Calculated properties

| formula | space group | case | method | distance between Be and its 5th closest O neighbour [Å] | Be–O stretching force constant for the 5th nearest O atom [eV/Å²] |
|---|---|---|---|---|---|
| ZnInGaO4 | R3m | Be on Ga's site, ordered model, charge +1 | GGA-PBEsol | 2.43 | 0.7 |